Calculated properties

At the r2SCAN ΔSCF on r2SCAN+rVV10 geometries level, a surface Al atom (bonded to H and 9 Al; level with the adsorbate-free surface's top heavy atom; one of 2 alike) beside the adsorbed product of the step H2 → H* + H* (H2 dissociates at a bond to H) on bare Al(111) (coverage 0.91 per nm²) (remark: its lab check passed, but had no case like this; the product may have lower forms) shows a binding energy of the Al 2p3/2 photoemission line (zero at the Fermi level, calibrated using one measured line) of 72.76 eV, a XPS chemical shift of Al 2p3/2 from the substrate component of 0.11 eV, an Al 2p3/2 core-level shift excluding final-state screening, relative to the same line of the substrate of 0.19 eV and a final-state contribution to the Al 2p3/2 core-level shift relative to the substrate peak of -0.08 eV.